monoclinic Cs₂LiGaH₄F₂ in C2/m, +2% axial strain in the [001] direction by PBEsol -> elastic strain energy 1.086 meV atom⁻¹, σ (uniaxial, tension positive) 1.062 GPa